{"compound": "Cr1 Ta2(001)", "space_group": "I4/mmm", "system": "19.3 Å thick layer", "method": "DFT (LDA)", "vacuum work function [eV]": 4.40}
{"compound": "GdHg", "space_group": "Pm-3m", "system": "(110) surface, 13.1 Å film", "method": "CHGNet 0.3.0 (machine-learned potential)", "γ_surf [J m-2]": 0.45}
{"compound": "Ca2 Mg1 Zn3", "space_group": "P6₃/mmc", "system": "point defect Zn_Ca[0], 36-atom supercell", "method": "DFT-r2SCAN", "average DOS within approximately ±0.4 eV of the Fermi level [states/eV per atom]": 0.491}
{"compound": "LaAu3Al3", "space_group": "Pmmn", "method": "PET-OMat-S (machine-learned potential)", "lowest ω_opt(Γ) (< 0 if imaginary) [cm-1]": 39.82}